Simulation summary

Task: estimate the DFT-r2SCAN result for CsAsP2O8 (space group P-3).
Answer: distance to the next valence band 0.00 eV